{"compound": "aluminum tantalum oxide (AlTa2O6)", "space_group": "P42/mnm", "method": "r2SCAN meta-GGA", "total magnetic moment per atom [μB per atom]": 0.00}
{"compound": "V3Cr5", "space_group": "Cmmm", "method": "r2SCAN meta-GGA", "total magnetic moment per atom [μB per atom]": 0.24}
{"compound": "yttrium chloride (YCl2)", "space_group": "R3m", "method": "r²SCAN+rVV10", "total magnetic moment per atom [μB per atom]": 0.33}
{"compound": "VCaP4O12", "space_group": "C2/c", "method": "r²SCAN+U", "total magnetic moment per atom [μB per atom]": 0.17}
{"compound": "La5Mg4Sn intermetallic", "space_group": "P4/mmm", "method": "r2SCAN meta-GGA", "total magnetic moment per atom [μB per atom]": 0.03}
{"compound": "Co2NiAl4 intermetallic", "space_group": "R-3m", "method": "r2SCAN meta-GGA", "total magnetic moment per atom [μB per atom]": 0.00}
{"compound": "zinc chromium tantalum oxide (Zn2CrTa2O8)", "space_group": "C2/c", "method": "r²SCAN+U", "total magnetic moment per atom [μB per atom]": 0.00}
{"compound": "potassium actinium plutonium telluride (K4Ac3PuTe8)", "space_group": "R-3m", "method": "r²SCAN+rVV10", "total magnetic moment per atom [μB per atom]": 0.31}
{"compound": "Nb12NiAl3 intermetallic", "space_group": "Pmmm", "method": "r2SCAN meta-GGA", "total magnetic moment per atom [μB per atom]": 0.03}
{"compound": "ScMn6Ga6", "space_group": "Imm2", "method": "r2SCAN meta-GGA", "total magnetic moment per atom [μB per atom]": 0.00}
{"compound": "ytterbium ruthenium rhodium germanide (YbRuRhGe2)", "space_group": "I-4m2", "method": "r2SCAN meta-GGA", "total magnetic moment per atom [μB per atom]": 0.04}
{"compound": "yttrium nickel antimonide (Y4NiSb)", "space_group": "P21/m", "method": "r2SCAN meta-GGA", "total magnetic moment per atom [μB per atom]": 0.13}
{"compound": "Th6Mn23-type Fe23Zr6", "method": "r2SCAN meta-GGA", "total magnetic moment per atom [μB per atom]": 1.74}
{"compound": "Fe2GeP", "space_group": "P21/c", "method": "r2SCAN meta-GGA", "total magnetic moment per atom [μB per atom]": 0.00}
{"compound": "Nb3MoP6O24", "space_group": "R3", "method": "r²SCAN+U", "total magnetic moment per atom [μB per atom]": 0.09}
{"compound": "thallium chromium chloride (Tl3Cr2Cl9)", "space_group": "P63/mmc", "method": "r²SCAN+U+rVV10", "total magnetic moment per atom [μB per atom]": 0.00}
{"compound": "Fe2Rh3 intermetallic", "space_group": "P-3m1", "method": "r2SCAN meta-GGA", "total magnetic moment per atom [μB per atom]": 0.00}
{"compound": "NaLiTcO4", "space_group": "Cmcm", "method": "r2SCAN meta-GGA", "total magnetic moment per atom [μB per atom]": 0.00}
{"compound": "strontium nickel plutonium oxide (SrNiPuO6)", "space_group": "C2/c", "method": "r²SCAN+U", "total magnetic moment per atom [μB per atom]": 0.00}
{"compound": "zirconium niobium telluride (Zr2NbTe6)", "space_group": "C2/m", "method": "r²SCAN+rVV10", "total magnetic moment per atom [μB per atom]": 0.00}
{"compound": "PuRb2O2Br4", "space_group": "C2/m", "method": "r²SCAN+U", "total magnetic moment per atom [μB per atom]": 0.22}
{"compound": "Ti5Ag intermetallic", "space_group": "Cmmm", "method": "r2SCAN meta-GGA", "total magnetic moment per atom [μB per atom]": 0.00}
{"compound": "yttrium cobalt antimonide (Y5Co2Sb)", "space_group": "Fmmm", "method": "r2SCAN meta-GGA", "total magnetic moment per atom [μB per atom]": 0.00}
{"compound": "Sr2CaNpO6", "space_group": "P21/c", "method": "r2SCAN meta-GGA", "total magnetic moment per atom [μB per atom]": 0.10}
{"compound": "C10H10Br2Cl4CuN2", "space_group": "C2/c", "method": "r²SCAN+rVV10", "total magnetic moment per atom [μB per atom]": 0.03}
{"compound": "UYbPo4", "space_group": "Imm2", "method": "r²SCAN+rVV10", "total magnetic moment per atom [μB per atom]": 0.00}
{"compound": "barium rhodium antimonide (Ba3Rh4Sb4)", "space_group": "Immm", "method": "r²SCAN+rVV10", "total magnetic moment per atom [μB per atom]": 0.04}
{"compound": "Sr3LaIn2 intermetallic", "space_group": "Pmc21", "method": "r2SCAN meta-GGA", "total magnetic moment per atom [μB per atom]": 0.04}
{"compound": "MnFe2Ru intermetallic", "space_group": "I4/mmm", "method": "r2SCAN meta-GGA", "total magnetic moment per atom [μB per atom]": 0.63}
{"compound": "MnNiRuZn intermetallic", "space_group": "P4mm", "method": "r2SCAN meta-GGA", "total magnetic moment per atom [μB per atom]": 0.86}
{"compound": "barium cerium yttrium oxide (Ba2CeYO5)", "space_group": "Cmc21", "method": "r²SCAN+U", "total magnetic moment per atom [μB per atom]": 0.00}
{"compound": "CrCu3Au12 intermetallic", "space_group": "P4/mmm", "method": "r2SCAN meta-GGA", "total magnetic moment per atom [μB per atom]": 0.28}